Simulation summary

| formula | symmetry | functional | result |
|---|---|---|---|
| Zr3Co8Al | R3m | r2SCAN meta-GGA | zirconium 4d occupation number per atom 3.2; centroid of the occupied Zr 4d PDOS (EF = 0) -2.69 eV; cobalt 3d occupation number per atom 7.8; centroid of the occupied Co 3d PDOS (EF = 0) -2.47 eV; aluminum 3p occupation number per atom 2.6; centroid of the occupied Al 3p PDOS (EF = 0) -3.57 eV |
| MgAg4Ga | P4/mmm | r2SCAN meta-GGA | silver 4d occupation number per atom 9.8; centroid of the occupied Ag 4d PDOS (EF = 0) -5.10 eV; gallium 4s occupation number per atom 1.4; centroid of the occupied Ga 4s PDOS (EF = 0) -6.23 eV; gallium 4p occupation number per atom 2.4; centroid of the occupied Ga 4p PDOS (EF = 0) -3.67 eV |
| K3Te2S | P-62m | r2SCAN+rVV10 | potassium 3p occupation number per atom 6.0; DOS-weighted average of E − E_VBM over occupied K 3p states -13.97 eV; tellurium 5s occupation number per atom 1.8; DOS-weighted average of E − E_VBM over occupied Te 5s states -10.29 eV; tellurium 5p occupation number per atom 4.8; DOS-weighted average of E − E_VBM over occupied Te 5p states -1.67 eV |
| ScRhPd2 | P4/mmm | r2SCAN meta-GGA | scandium 3d occupation number per atom 1.7; centroid of the occupied Sc 3d PDOS (EF = 0) -2.53 eV; rhodium 4d occupation number per atom 8.4; centroid of the occupied Rh 4d PDOS (EF = 0) -2.05 eV; palladium 4d occupation number per atom 9.3; centroid of the occupied Pd 4d PDOS (EF = 0) -3.06 eV |
| RbNa2Fe3(P2O7)2Cl | C2/c | r2SCAN+U | oxygen 2p occupation number per atom 5.1; DOS-weighted average of E − E_VBM over occupied O 2p states -4.48 eV; chlorine 3p occupation number per atom 5.7; DOS-weighted average of E − E_VBM over occupied Cl 3p states -3.16 eV |
| CrRhO4 | I41md | r2SCAN+U | chromium 3d occupation number per atom 4.0; centroid of the occupied Cr 3d PDOS (EF = 0) -3.26 eV; rhodium 4d occupation number per atom 6.9; centroid of the occupied Rh 4d PDOS (EF = 0) -3.45 eV; oxygen 2p occupation number per atom 4.8; centroid of the occupied O 2p PDOS (EF = 0) -4.03 eV |
| La4ScAg3 | Pmmm | r2SCAN meta-GGA | silver 4d occupation number per atom 9.7; centroid of the occupied Ag 4d PDOS (EF = 0) -4.99 eV |
| Bi6CdS8I4 | P-1 | r2SCAN+rVV10 | bismuth 6s occupation number per atom 1.9; DOS-weighted average of E − E_VBM over occupied Bi 6s states -9.79 eV; bismuth 6p occupation number per atom 2.2; cadmium 4d occupation number per atom 10; DOS-weighted average of E − E_VBM over occupied Cd 4d states -7.52 eV; sulfur 3p occupation number per atom 4.7 |